1. Cs3Ag3Sb2 (R-3m): GGA-PBE crystal density 5.13 g/cm^3, E_compound − E_competing phases -40 meV per atom, energy of cohesion 2.25 eV atom⁻¹
2. Tl4ZnBr2Cl4 (Pmn21): r2SCAN+rVV10 average volume per atom 29.6 Å³/atom
3. CsNaZrF6 (F-43m), temperature: 300: Boltzmann equation in PET-MAD, on a structure that the potential relaxed and DFT didn't κC/(κP + κC) at 300 K (phonon BTE, ML potential) 14 %, τ_4ph⁻¹/τ_tot⁻¹ for heat-carrying phonons at T = 300 K (machine-learned potential, Boltzmann equation) 24 %, MFP below which phonons contribute 50% of κ_lat at 300 K (ML potential, BTE) 25.0 nm
4. NaLi3Zr2N4 (P-3m1): r²SCAN electronic part of the relative permittivity (εel) 6.75, min. optical phonon freq. (Γ point) 87 cm⁻¹, highest phonon frequency at Γ with the non-analytical term correction 670 cm⁻¹, frequency of the softest polar mode 101 cm⁻¹, static birefringence 3.59